Simulation summary

Calculations on Ni2SiO4 in Fd-3m with DFT-r2SCAN yield a density of 5.35 g/cm^3, an energy above the lowest-energy combination of other phases of 4 meV atom⁻¹ and a crystal binding energy relative to isolated atoms of 5.58 eV atom⁻¹. Measurements on Ni2SiO4 (Fd-3m) find a density of 5.348 g/cm³ (γ (spinel), 296 K, X-ray diffraction).

Calculations on MgTe in P6422 with r2SCAN+rVV10 yield a density of 4.25 g/cm^3, an energy above the lowest-energy combination of other phases of 85 meV atom⁻¹ and a crystal binding energy relative to isolated atoms of 3.10 eV atom⁻¹. In experiments on MgTe (phase not stated), the cohesive energy is 571 kJ/mol (heats of formation). In experiments on MgTe (wurtzite, P63mc), the density is 3.85 g/cm³.

Calculations on SiO2 in I-42d with DFT-r2SCAN yield a density of 2.23 g/cm^3, an energy above the lowest-energy combination of other phases of 6 meV atom⁻¹ and a crystal binding energy relative to isolated atoms of 6.47 eV atom⁻¹. When SiO2 (hexagonal quartz-like) is measured, the density is 2.65 g/cm³. When SiO2 (α-quartz, P3221) is measured, the cohesive energy is 1859 kJ/mol (298 K, enthalpy of atomisation from thermochemical data).

Calculations on Hf2YbBaO6 in Pmn21 with DFT-r2SCAN yield a density of 9.25 g/cm^3, an energy above the lowest-energy combination of other phases of 47 meV atom⁻¹ and a crystal binding energy relative to isolated atoms of 6.97 eV atom⁻¹.

Calculations on TaGe2P4 in R3m with r2SCAN+D4 yield a density of 5.29 g/cm^3 and a total DOS at the Fermi energy of 0.335 per eV per atom.

Calculations on SnAl2ZnN4 in I-4 with DFT-r2SCAN yield a density of 5.17 g/cm^3, an energy above the lowest-energy combination of other phases of 14 meV atom⁻¹ and a crystal binding energy relative to isolated atoms of 4.73 eV atom⁻¹.

With DFT-r2SCAN, we obtain for GaMnO3 in Pmma a density of 5.21 g/cm^3, an energy above the lowest-energy combination of other phases of 11 meV atom⁻¹ and a crystal binding energy relative to isolated atoms of 4.99 eV atom⁻¹.

With DFT-r2SCAN, we obtain for Ni5ZnAl3Ge in R3m a density of 7.23 g/cm^3, an energy above the lowest-energy combination of other phases of 26 meV atom⁻¹, a crystal binding energy relative to isolated atoms of 4.42 eV atom⁻¹ and a total DOS at the Fermi energy of 0.40 per eV per atom.

Calculations on Ba3Si4P6 in P21/m with r2SCAN+rVV10 yield a density of 3.77 g/cm^3, an energy above the lowest-energy combination of other phases of -1 meV atom⁻¹ and a crystal binding energy relative to isolated atoms of 4.46 eV atom⁻¹.

Calculations on NbF4 in I4/mmm with optB86b-vdW yield a density of 4.11 g/cm^3 and an energy above the lowest-energy combination of other phases of 62 meV atom⁻¹. In the lab, it shows a density of 4.01 g/cm³ (tetragonal, 298 K).

Calculations on LiLuMo2O8 in I-4 with DFT-r2SCAN yield a density of 5.89 g/cm^3, an energy above the lowest-energy combination of other phases of 9 meV atom⁻¹ and a crystal binding energy relative to isolated atoms of 5.91 eV atom⁻¹.

With DFT-r2SCAN, we obtain for ReMo3C4 in P-6m2 a density of 10.60 g/cm^3, an energy above the lowest-energy combination of other phases of 2 meV atom⁻¹, a crystal binding energy relative to isolated atoms of 6.99 eV atom⁻¹ and a total DOS at the Fermi energy of 0.19 per eV per atom.

Calculations on CaPr2Ni2 in R-3m with DFT-r2SCAN yield a density of 5.03 g/cm^3, an energy above the lowest-energy combination of other phases of 4 meV atom⁻¹ and a total DOS at the Fermi energy of 1.03 per eV per atom.

Calculations on Ta4AlSe8 in F-43m with r2SCAN+rVV10 yield a density of 8.19 g/cm^3, an energy above the lowest-energy combination of other phases of -17 meV atom⁻¹, a crystal binding energy relative to isolated atoms of 5.41 eV atom⁻¹ and a total DOS at the Fermi energy of 0.53 per eV per atom.

With DFT-r2SCAN, we obtain for Mn4NiN5 in R-3m a density of 6.42 g/cm^3, a crystal binding energy relative to isolated atoms of 4.56 eV atom⁻¹ and a total DOS at the Fermi energy of 0.291 per eV per atom.

Calculations on Hf2N2Cl in P-3m1 with DFT-r2SCAN yield a density of 8.98 g/cm^3, an energy above the lowest-energy combination of other phases of 283 meV atom⁻¹, a crystal binding energy relative to isolated atoms of 6.48 eV atom⁻¹ and a total DOS at the Fermi energy of 0.45 per eV per atom.